{"formula": "La2Te2S", "sg": "Cmc21", "xc": "r²SCAN+rVV10", "electron m* (∥ a) [m_e]": 0.36, "electron effective mass along c [m_e]": 0.87, "electron effective mass along b [m_e]": 1.0}
{"formula": "orthorhombic tantalum diselenide (TaSe2)", "sg": "Fmm2", "xc": "r²SCAN+rVV10", "electron m* (∥ a) [m_e]": 1.1, "electron effective mass along c [m_e]": 1.8, "electron effective mass along b [m_e]": 4.0}
{"formula": "triclinic C6H12MnO14P2", "sg": "P-1", "xc": "r²SCAN+U+rVV10", "effective mass mn* for electrons 21° away from [1−10] [m_e]": 1.5, "effective mass mn* for electrons 19° away from [110] [m_e]": 6.7}
{"formula": "rhombohedral RaNi4O8", "sg": "R-3m", "xc": "r²SCAN+U", "effective mass of conduction electrons within the a–b plane [m_e]": 2.2}
{"formula": "chalcopyrite copper aluminium diselenide", "xc": "r2SCAN", "effective mass of conduction electrons within the a–b plane [m_e]": 0.17, "electron effective mass along c [m_e]": 0.16}
{"formula": "triclinic C12H20CoN10O6", "sg": "P-1", "xc": "r²SCAN+rVV10", "effective mass mn* for electrons 12° away from [01−1] [m_e]": 6.9, "effective mass mn* for electrons 18° away from [011] [m_e]": 34}
{"formula": "trigonal AmSn3I8", "sg": "P3m1", "xc": "r²SCAN+rVV10", "effective mass of conduction electrons within the a–b plane [m_e]": 0.28, "electron effective mass along c [m_e]": 6.8}
{"formula": "monoclinic Ba2NpO2(PO4)2", "sg": "C2/m", "xc": "r2SCAN", "electron effective mass along b [m_e]": 3.6}
{"formula": "monoclinic Sr2ScRuO6", "sg": "C2/m", "xc": "r2SCAN", "electron effective mass m* parallel to the reciprocal axis a* [m_e]": 0.52, "electron effective mass along c [m_e]": 1.0, "electron effective mass along b [m_e]": 1.0}
{"formula": "zircon-type yttrium arsenate", "sg": "I41/amd", "xc": "r2SCAN", "effective mass of conduction electrons within the a–b plane [m_e]": 0.52, "electron effective mass along c [m_e]": 0.47}
{"formula": "monoclinic NaBa2LaS4", "sg": "P2/m", "xc": "r²SCAN+rVV10", "me* along [101] [m_e]": 0.36, "electron effective mass along b [m_e]": 0.37, "me* along [10−1] [m_e]": 2.8}
{"formula": "trigonal LiCaUBr6", "sg": "P-31c", "xc": "r²SCAN+U", "effective mass of conduction electrons within the a–b plane [m_e]": 6.3, "electron effective mass along c [m_e]": 4.7}